monoclinic Ga2O3, substitutional Sn impurity at the Ga site paired with a substitutional C impurity at the O site, charge 0, spin 1/2, on the Ga site with 6 O at a mean 2.00 Å and the O site with 3 Ga at a mean 1.87 Å, about Cs symmetry, nucleus: Ga with 3 O at 1.86 to 1.89 Å and 1 C at 1.87 Å, 1.87 Å from the atom with the most spin, mean of 2 alike; PBEsol on HSE06 geometries (remark: this charge is never the stable one); ⁶⁹Ga quadrupole coupling constant -36.9 MHz; local spin population from Voronoi analysis 0.013 electrons
a-In–Ga–Zn–O with cation ratio In:Ga:Zn = 1:1:2, In atom (bonded to 6 O at 2.13 to 2.39 Å), non-defective cell, melt-quench realization 8; r2SCAN meta-GGA (remark: such values missed their lab check, which had only other elements; a learned potential made the glass); indium-115 quadrupolar coupling C_Q 127 MHz; electric field gradient asymmetry parameter 0.47
Ge(100)(2×1) with two H atoms per dimer (one on each Ge), etch step (*Ge)2(*GeH)Ge(OCH3) + H2O(g) → (*Ge)2Ge(OCH3)(OH) + *GeH2 (H2O breaking the Ge-Ge dimer bond), supercell cross-section 1.28 nm²; rev-vdW-DF2//r2SCAN+rVV10 (remark: r2SCAN+rVV10 missed its lab check on barriers); activation energy from the adsorbed state 1.15 eV; relative TS energy (separated reactants = 0) 0.75 eV; backward activation energy E_a,b 0.83 eV
interstitial O near the interface of amorphous HfO2 on amorphous InGaZn4O7, 0.1 Å into the amorphous InGaZn4O7 from interface 2, bonded to 2 O at charge +2, bonded to 1 Ga + 1 Hf + 1 Zn at charge -2; HSE06 hybrid DFT (remark: one site in one model; this method missed its lab check); U_eff (q = +1) 1.32 eV; U_eff (q = 0) 0.60 eV
gaseous CoF(iPr-amd), name: (N,N'-diisopropylacetamidinato)fluorocobalt; G0W0@ωB97X-D3(BJ)//ωB97X-D3(BJ) (remark: not checked against measurements); electron binding energy of occupied level 37, numbered downward from the highest with degenerate levels taken together 15.3 eV; electron binding energy of occupied level 38, numbered downward from the highest with degenerate levels taken together 15.5 eV; electron binding energy of occupied level 39, numbered downward from the highest with degenerate levels taken together 15.7 eV; electron binding energy of occupied level 40, numbered downward from the highest with degenerate levels taken together 15.7 eV; electron binding energy of occupied level 41, numbered downward from the highest with degenerate levels taken together 16.5 eV; electron binding energy of occupied level 42, numbered downward from the highest with degenerate levels taken together 16.6 eV
Al(Me-amd)Cl2 adsorbed on Al/Cu-terminated θ-CuAl2(101), Me-amd: N,N'-dimethylacetamidinate; RPBE//rev-vdW-DF2 (remark: the same calculation in rev-vdW-DF2 missed its lab check; some starts fell apart, so it may be short-lived); energy of adsorption (negative = exothermic) -0.08 eV; ΔE_form, energy zero set by solid Al and CH4, NH3, HCl and H2 gases 1.93 eV
Ca-Ti co-doped wurtzite AlN with 8.33% Ca and 8.33% Ti on the cation sites, ε = -3% (biaxial), (0001) film, Al40Ca4Ti4N48 SQS supercell, collective wurtzite-to-wurtzite inversion via the layered-hexagonal geometry; r2SCAN+rVV10; saddle-point volume per cation site 19.51 Å³; (c/a)_TS 1.535; theoretical bandgap energy (at the transition state) 1.6 eV
a-In–Ga–Zn–O with cation ratio In:Ga:Zn = 1:3:2, O atom (bonded to 2 Ga and 1 Zn; 3.52 Å from the defect) at an O vacancy (charge 0; the missing O was bonded to 2 Ga and 2 Zn; nearest metals Zn at 1.5 Å, Ga at 1.5 Å, Zn at 2.3 Å, Ga at 2.3 Å and Ga at 3.5 Å); LAK on r2SCAN geometries (remark: such values missed their lab check; a learned potential made the glass); ¹⁷O QCC (C_Q) 4.07 MHz
amorphous In-Ga oxide (In:Ga = 1:2), O atom (bonded to 3 Ga at 1.84 to 1.91 Å), defect-free, quenched sample 8; r2SCAN meta-GGA (remark: such values missed their lab check; a learned potential made the glass); ¹⁷O QCC (C_Q) 5.83 MHz; electric field gradient asymmetry parameter 0.28
aqueous wet-etch step in which two HF together break the Ti-O bond of the TiO2 model Ti(OH)3-OTi(OH)3, with 3 extra waters treated explicitly, 1 mol L⁻¹ preassembled etchant, metal first coordinates the incoming group; ωB97M-V/SMD//B3LYP-D4 (remark: this method missed its lab check; the metal has fewer neighbors than in many solids, so may react far more easily than its film; the metal may hold too few waters; ωB97M-V's barriers on metals are below measured ones; forms with a further bridge, which can be much lower, were left out); Gibbs free energy barrier at 25 °C (largest rise from the reactants or any preceding minimum) 46.4 kJ/mol; log₁₀(k_TST/s⁻¹) per bond (25 °C, [preassociated etchant] = 1 M) 4.7
gas-phase dissociative electron attachment e⁻ + InMe(OSiMe3) → InMe + OSiMe3⁻; CCSD(T)//ωB97X-D3(BJ) (remark: not checked against measurements); thermochemical threshold E_th(0 K) -0.31 eV
bare Pt(111), band of the Ru-O stretch of O bonded to Ru (one mode per cell) at the reacting site after the step RuO4 → RuO3* + O*, 1.1 nm² cell; DFT (PBEsol) (remark: not checked against measurements; the product may have lower forms); infrared intensity I_⊥ (per cell, field perpendicular to the surface plane) 65 km/mol
extra Rh atom in low-density amorphous SiO2, charge state +2, E_F at midgap, averaged over the lowest-energy site of each cell; DD-PBE0 on r2SCAN geometries (remark: not checked against measurements; the glass is a bond-switching model); dissolution energy with respect to a free Rh atom 0.30 eV
thermal ALD MoSi2 (substrate: hexagonal MoSi2(10-11), termination: Si, pulse order: MoBr4, Si3H8), doses: 10 Pa for 2 s then 100 Pa for 10 s, with 5 s purges; a mean-field microkinetic model on r2SCAN+rVV10//rev-vdW-DF2 (worse than guessing on published processes) (remark: this model missed its lab check; growth from the precursor alone may be false; some by-products' volatility is assumed; saturation is unsure, as dense layers rebuild the surface; a dose's limit may be the assumed depth at some temperatures; near this end, the outcome rests on a by-product's vapour pressure, which is very unsure); ALD window upper limit (scan range 50–400 °C) 400 °C
Si2N2O (space group Cmc21), Al on Si's site next to Al on Si's site, charge 0, spin 1, about C1 symmetry, nucleus: Si with 1 O at 1.61 Å and 3 N at 1.67 to 1.77 Å, 3.38 Å from the atom with the most spin; r2SCAN on HSE06 geometries; local spin population from Voronoi analysis -0.010 electrons
SiO2 on Si0.75Ge0.25(110) strained to Si, Si atom (bonded to 1 H at 1.51 Å, 1 O at 1.72 Å and 3 Si at 2.36 to 2.45 Å; bonded to the added H; 0.4 Å into the Si0.75Ge0.25 from the interface) at interstitial H (charge -1; 0.1 Å into the Si0.75Ge0.25 from the interface) in a stack; r2SCAN ΔSCF on HSE06 geometries (remark: atoms' shifts narrowly missed their lab check; one small model of the interface; the frozen core made Si's shifts 12% too large in test molecules); ΔBE(Si 2p) vs. the interior average of defect-free Si0.75Ge0.25 -0.04 eV
TaN (space group #225), free-standing 0.59 nm diameter [110] nanowire, wire stoichiometry Ta4N4, 8 atoms in the 1D unit cell; PBEsol on rescaled r2SCAN geometries (remark: this method missed its lab check on elements' work functions); WF 4.00 eV
AlN, N self-interstitial paired with a substitutional Ge impurity at the Al site, charge -1, spin 1/2, about Cs symmetry, nucleus: N with 1 N at 1.47 Å, 1 Ge at 1.79 Å and 3 Al at 2.02 to 2.18 Å, part of the defect, 1.79 Å from the atom with the most spin; r2SCAN on HSE06 geometries (remark: this charge is never the stable one; in a test radical the isotropic part was over 25% off the all-electron value); ¹⁴N isotropic hyperfine coupling constant -5.27 MHz; nitrogen-14 anisotropic hyperfine parameter (A∥ − a)/2 0.34 MHz
monoclinic HfO2 (space group P21/c), La on Hf's site next to Zr on Hf's site, net spin 3 μB at charge +2 and 2 μB at charge +1; HISS (remark: the host also self-traps holes; such values missed their lab check); vertical optical transition energy for hole ionization at q = +2 2.24 eV
O vacancy near the interface of HfO2/SiO2 on Si(110), 1.2 Å past interface 1, in the a-SiO2 film covering the top (110) face of Si, site's bonded neighbours: 2 Si; r2SCAN meta-GGA (remark: one site in one model; the defect moves or rebonds away from this site; not converged with the cell's size; the same calculation in HSE06 missed its lab check); U_eff (q = +1) -1.33 eV; U_eff (q = 0) 2.57 eV
amorphous SiO2 on the (-201) surface of β-Ga2O3, O atom (bonded to 3 Ga at 1.89 to 1.93 Å; 3.0 Å from the defect's centre; 1.4 Å into the β-Ga2O3 from the interface) at interstitial H (charge -1; 1.1 Å into the β-Ga2O3 from the interface) in a stack; HSE06 ΔSCF (remark: atoms' shifts narrowly missed their lab check; one small model of the interface; includes a wider rearrangement of the stack; a lower structure may be missing); O 1s binding energy shift with respect to the same atom without the defect -0.23 eV
cristobalite-like GeSe2 (space group #122), W at an interstitial site; r2SCAN+rVV10; shortest W–Se separation, defect charge -3 2.45 angstrom; shortest W–Se separation, defect charge -4 2.43 angstrom
GaN(10-10) surface without adsorbates, reaction NH3 → NH2* + H* (dissociative adsorption), periodic surface cell, 0.99 nm²; rev-vdW-DF2//r2SCAN+rVV10 (remark: r2SCAN+rVV10 missed its lab check on barriers); activation energy from the adsorbed state 0.18 eV; saddle-point energy relative to the separated reactants -1.30 eV; ΔE‡_rev 0.20 eV
perovskite-phase KTaO3, (110) film at +2% biaxial strain, space group Cmm2, pseudocubic axes a ≤ b; DFT-LDA (remark: not checked against measurements); average polar displacement of Ta along a 0.000 angstrom; average Ta polar off-centering along b 0.000 angstrom; mean Ta polar displacement ⟨u_c⟩ 0.093 angstrom